Calculated properties

FeNi₉Sn₂ (P4/mmm) | r2SCAN meta-GGA | field gradient Vzz (Fe): 0.72 ×10²¹ V/m² | field gradient's asymmetry (Fe): 0.00 | field gradient Vzz (Sn): 1.43 ×10²¹ V/m² | field gradient's asymmetry (Sn): 0.00
TlRu₂(P₂O₇)₂ (P1̄) | r2SCAN meta-GGA | theoretical least direct gap: 0.12 eV | theoretical band gap with spin-orbit coupling: 0.08 eV
LaPd₆Au₆ (Immm) | r2SCAN meta-GGA | electrons per atom (filled shells, Au 5d): 9.7 | band centre from the Fermi level (filled shells, Au 5d): -4.09 eV
La₃As₂O₇Br (P4₂/mnm) | r2SCAN meta-GGA | distance to the next valence band: 0.22 eV
Ni2CuB (C2/m) | r2SCAN meta-GGA | electrons per atom (filled shells, Ni 3d): 8.8 | band centre from the Fermi level (filled shells, Ni 3d): -2.35 eV | electrons per atom (filled shells, Cu 3d): 9.7 | band centre from the Fermi level (filled shells, Cu 3d): -2.84 eV | electrons per atom (filled shells, B 2p): 2.8 | band centre from the Fermi level (filled shells, B 2p): -5.51 eV
CaAu₁₁Al (C2/m) | r2SCAN meta-GGA | field gradient Vzz (Ca): -0.46 ×10²¹ V/m² | field gradient's asymmetry (Ca): 0.63 | quadrupole coupling size (Ca): 0.450 MHz | highest NQR line (Ca): 0.092 MHz | field gradient Vzz (Al): -2.46 ×10²¹ V/m² | field gradient's asymmetry (Al): 0.40
Hf₄MoC₃N₂ (R3̄m) | r2SCAN meta-GGA | field gradient Vzz (Mo): -5.09 ×10²¹ V/m² | field gradient's asymmetry (Mo): 0.00 | quadrupole coupling size (Mo): 2.71 MHz | highest NQR line (Mo): 0.813 MHz | field gradient Vzz (N): -0.50 ×10²¹ V/m² | field gradient's asymmetry (N): 0.00
C18H17NO (P-1) | r2SCAN+rVV10 | volume: 8.7 Å³ per atom